First-principles data

Within optB88-vdW//rev-vdW-DF2, the reaction Ru(C2H5)Cp(CO)2* → Ru(cyclo[CCHCHCHCH])(C2H5)(CO)2* + H* on Ru(10-15) precovered with 8.9 CO per nm² (periodic surface cell of 1.69 square nanometres) (remark: the same calculation in rev-vdW-DF2 missed its lab check on clean surfaces' barriers; the barrier may be far too high, as the path may not begin at the reactant's lowest pose) is found to have a transition-state energy relative to the adsorbed reactant of 1.14 eV.
Within r2SCAN+rVV10//rev-vdW-DF2, the cyclo[C(CH2CH3)CH2CH2CH2CH2](a) → cyclo[C(CH2CH3)CH2CH2CH2CH](a) + H(a) step on a NiAl(100) slab with Al termination (remark: the same calculation in rev-vdW-DF2 missed its lab check) is found to have a transition-state energy relative to the adsorbed reactant of 1.08 eV.